tetragonal Fe1 O6 Sb1 Sn1 (space group P42nm, tetragonal)
functional: r2SCAN+U and HSE06
highest infrared-active longitudinal optical mode frequency: 765 cm-1

orthorhombic Mg2 S1 Se2 Zn1 (space group Cmc21, orthorhombic)
functional: DFT-r2SCAN
highest infrared-active longitudinal optical mode frequency: 377 cm-1

monoclinic cesium plutonyl chloride (space group C2/m, monoclinic)
functional: r2SCAN+rVV10 and HSE06
highest infrared-active longitudinal optical mode frequency: 964 cm-1

tetragonal Ba2 S2 Se2 Zr1 (space group I4/mmm, tetragonal)
functional: r2SCAN and r2SCAN+rVV10
highest infrared-active longitudinal optical mode frequency: 425 cm-1